DFT results

one CO2 molecule on free-standing monolayer h-BN with a ten-atom hole (two fused rings) whose 8 rim atoms each carry one H, the relaxed defect's two sides differ, and one is called the upper, in its physisorption well on the upper side by r²SCAN+rVV10 → height of its centre of mass above the sheet's mid-plane 2.04 Å, lateral distance of the center of mass from the defect center 0.88 Å, acute angle between the molecule's axis and the sheet's normal 64 degrees, net charge of the molecule from Bader analysis -0.02 e, smallest separation between oxygen in the molecule and hydrogen in the sheet 2.40 Å, smallest separation between oxygen in the molecule and boron in the sheet 3.17 Å